HSE06-D3(BJ) run on hydroxylated α-cristobalite SiO2(101) (single silanols, 4.9 OH/nm²), band of the O-H stretch of weakly hydrogen-bonded OH bonded to Si (the higher in wavenumber of 2 such; 3 modes per cell) at the reacting site before the step O-H* + HfI4 → O-HfI3* + HI, 1.6 nm² cell (remark: such values missed their lab check in r2SCAN+rVV10) finished: harmonic wavenumber (intensity-weighted mean) = 3840 cm-1
PBEsol run on amorphous InGaZnO4 with 6.9 OH per nm², band of the O-H stretch of weakly hydrogen-bonded OH bonded to Ga and In (one mode per cell) at the reacting site before the step O-Si(SiCl3)Cl2* + H2O → O-Si(SiCl3)Cl(OH)* + HCl (earlier: Si2Cl6 binds at O-H and loses Cl as HCl; SiCl3 = trichlorosilyl), 1.2 nm² cell (remark: such values missed their lab check in r2SCAN+rVV10; one small patch, and a learned potential made the glass) finished: harmonic wavenumber = 3535 cm-1
rev-vdW-DF2 run on Si(110) surface with all other sites capped by H, band of the bend of SiH bonded to three Si (4 modes per cell) at the reacting site after the step H2O(g) → OH* + H* (at two bonded surface atoms (bare Si and bare Si)), 1.3 nm² cell (remark: the product may have lower forms) finished: harmonic wavenumber (intensity-weighted mean) = 614 cm-1
r²SCAN+rVV10 run on (0001) surface of β-Si3N4 bearing 6.0 NH2 and 6.0 NH per square nanometer, band of the symmetric Si-O stretch of O bonded to C and Si (mixed with the motion of the slab's own bonds; the lower in wavenumber of 2 such; one mode per cell) at the reacting site after the step N-H* + Si(nPr)(OMe)3 → N-Si(nPr)(OMe)2* + MeOH, 1.5 nm² cell (remark: such values missed their lab check in r2SCAN+rVV10; the product may have lower forms; less sure, as it couples to atoms that were held) finished: harmonic wavenumber = 657 cm-1, harmonic wavenumber with D in place of H = 613 cm-1